Computed values

Formula; Space group; Functional; Highest nuclear quadrupole resonance frequency of copper [MHz]
tetragonal La4Cu; I4/m; DFT (r2SCAN); 1.91